Simulation summary

formula; space group; theory; remark; net magnetic moment [μB/atom]
PbLu2Se4; C2/m; r2SCAN+rVV10; -; 0.00
LiMn₂F₆; C2; r²SCAN; -; 0.00
Cu₃FeS₄; P2₁/m; GGA-PBE; -; 0.00
Li₅Fe₂O₈; P2; r2SCAN+U; -; 0.00
K₃FeF₆; P2₁/c; r2SCAN+U; the magnetic order is undecided; 0.50
CrTiTaO6; Cm; r²SCAN; -; 0.00
Mn₂O₃; P2₁/c; r2SCAN+U+rVV10; -; 0.00
Cs₂KGdH₆; Fm-3m; GGA-PBE; -; 0.70
PbPtO₂; Imma; HSE06; -; 0.00
Mg2Zr3F15; P2/m; r²SCAN; the magnetic order is undecided; 0.00
SrCaSi; F-43m; r2SCAN+rVV10; -; 0.00
Lu2Ni3Si; P63/mmc; GGA-PBE; -; 0.00
Ba2ScWO6; I4/mmm; r2SCAN+U; -; 0.00
LuPb₂; I4/mmm; r²SCAN; -; 0.00
Lu₇Ir₂Se₂; Imm2; GGA-PBE; -; 0.00
YTaO₄; I4₁/amd; r²SCAN; -; 0.00
LaPd₄Sb₁₂; Im-3; r²SCAN; -; 0.00
cubic Rb2TiF6; Fm-3m; r²SCAN; -; 0.00
K₂LiFe₃Se₄; C2/m; r²SCAN; -; 0.00
GdSn₂; Cmcm; r²SCAN; -; 0.00
Zn₃Se₃·8H₂O; P2₁; r2SCAN+rVV10; -; 0.00
HfW8Ga; P4mm; GGA-PBE; -; 0.00
Be3N2; R3m; r2SCAN+rVV10; -; 0.00
Li₂Y₂CdTe₅; P3m1; HSE06; -; 0.00
CsTi₃Sb₅; P6/mmm; GGA-PBE; -; 0.00
Cs₃Cr₂H₃F₆; P3m1; r2SCAN+rVV10; -; 0.00
CdNiF₅; C2/c; r2SCAN+U; -; 0.00
Li₂Mn₃NbO₈; C2/m; r2SCAN+U; -; 0.29
Rb2VNCl5; I4/mmm; r2SCAN+rVV10; -; 0.00
Pd₂Se₃Cl; P-1; r2SCAN+rVV10; -; 0.00
MoS₂Br₁₂; C2/m; r2SCAN+U+rVV10; the magnetic order is undecided; 0.00
Pb₂Fe(CN)₆; P-3; r2SCAN+rVV10; -; 0.00